## Si-terminated fluorite NiSi2(111) / 7 atomic planes of N-terminated rock-salt TaN(111) / Si-terminated fluorite NiSi2(111) junction, bottom/middle/top, surface cell ratio 3:4:3, ε_max = 3%, in-plane rotation of close-packed rows between adjacent crystals 30° (lower interface), 30° (upper interface), leads co-oriented
LAK + Landauer transport results
remark: the same calculation in r2SCAN missed its lab check on sharp joins of pure metals; an idealized interface
Sharvin-corrected specific resistance: 9.07 fΩ m²
electron reflection coefficient R (mean): 85.3 %
Landauer conductance per unit area: 0.09404 ×10¹⁵ S/m²

## O vacancy close to the interface between SiO2 and 4H-SiC(1-100), at a depth of 3.2 Å in amorphous SiO2 from interface 2, 2-fold coordinated by Si
HSE06 results
remark: one site in one model; this method missed its lab check
isotropic HFCC (29Si) of the atom with the largest spin population, charge state +1: -672.1 MHz